Calculated properties

- Ge2 Mg1 Ru2 (P4/mbm, tetragonal), Pt-for-Ru substitution (Pt_{Ru}), 1/12 substitution: HSE06 hybrid DFT (remark: doubtful: it includes the strain energy of another functional's geometry) substitution energy E_sub 0.0 eV
- Al1 Ca1 La1 S4 (P21/m, monoclinic): HSE06 hybrid DFT average bond length from Al to its 4 closest atoms 2.226 Å
- Cu1 Ir1 S2 (R-3m, rhombohedral), (11-20) surface, film 10.7 angstroms in thickness: PET-OMat-S (machine-learned potential) surface energy per unit area 0.9 J/m^2
- D03 Fe3Ga (Fm-3m, cubic): AM05 highest spin moment of any atom 2.382 Bohr magnetons [experiment: ordered moment 1.5 μB (for Fe, 298 K, site A)]
- As2 Cu1 Ho1 (P4/nmm, tetragonal), (101) surface, film 3.6 angstroms in thickness: DFT (PBEsol) surface energy per unit area 1.0 J/m^2
- In4 Sn5 (I4/mmm, tetragonal), neutral vacancy on the Sn sublattice (V_{Sn}) (next to 6 In and 6 Sn), 27-atom host supercell, In-rich regime: HSE06 hybrid DFT (remark: doubtful: it includes the strain energy of another functional's geometry) formation energy E_f 0.4 eV
- Co1 Cu1 Ni1 Si1 (F-43m, cubic), Ir-for-Co substitution (Ir_{Co}), 1/8 substitution: HSE06 hybrid DFT DOS near EF (about ±0.4 eV) 0.287 states/eV per atom, spin polarization around the Fermi energy -21.01 %
- Fe2 Mn1 Ni2 (P4/mmm, tetragonal): DFT (PBEsol) (remark: doubtful: it relaxed to a cell whose proportions differ from the given one's by over 8%) stiffness matrix element C13 153.1 GPa, stiffness matrix element C33 345.9 GPa, stiffness matrix element C44 160.5 GPa, highest spin moment of any atom 2.503 Bohr magnetons, polycrystalline Poisson's ratio ν (Hill average) 0.260, polycrystalline longitudinal elastic wave velocity vl 6.385 km/s
- Ag1 Al1 O2 (Pna21, orthorhombic), (100) surface, film 13.4 angstroms in thickness: HSE06 hybrid DFT surface energy per unit area 1.1 J/m^2
- Al4 Ni3 Ru2 Ti1, thin film exposing the (110) face, ~8 Å thick, outermost Al replaced by Pt: MS-PBEl E_vac − EF 5.0 eV
- NbMoNi2Al4 (P-4m2), neutral Mo vacancy, 32-atom cell, from the pure elements: HSE06 hybrid DFT (remark: doubtful: it includes the strain energy of another functional's geometry) formation energy E_f 0.5 eV
- Br1 La1 O1, thin film exposing the (101) face, approximately 14 Å thick: HSEsol calculated direct gap Eg,dir 4.130 eV